Crystal; System; Functional; Remark; Initial-state Ga 1s core-level binding energy shift relative to the Ga average in the defect-free film [eV]; Initial-state Ga 1s core-level shift (CLS) from the same atom's binding energy in the pristine structure [eV]
amorphous ternary oxide containing gallium and zinc in a mole ratio of 1 to 2; "Ga atom (bonded to 4 O; 3.00 Å from the defect) at an O vacancy with one H 3.8 Å away (charge -1; as H on metal; the missing O was bonded to 2 Ga and 1 Zn; the metals nearest to the vacant site are Zn at 1.7 Å, Ga at 1.8 Å, Zn at 2.1 Å, Zn at 2.4 Å and Zn at 2.8 Å)"; r2SCAN; "not checked against measurements; a learned potential made the glass; metals trap two of the electrons, and in HSE06 such forms are almost never as stable as charge +1; without the cell's charged background, about 0.2 eV higher per unit of positive charge; with the core hole its sign may differ"; -0.07; -0.03
amorphous ternary oxide containing gallium and zinc in a mole ratio of 2 to 1; "Ga atom (bonded to 4 O; 4.00 Å from the defect) at an O vacancy holding one H (charge +1; as H on metal; the missing O was bonded to 2 Ga and 2 Zn; nearest metals Ga at 2.2 Å, Zn at 2.4 Å, Ga at 2.4 Å, Zn at 2.6 Å and Ga at 3.5 Å)"; r2SCAN; "not checked against measurements; a learned potential made the glass; without the cell's charged background, about 0.2 eV higher per unit of positive charge; with the core hole its sign may differ"; -0.27; 0.05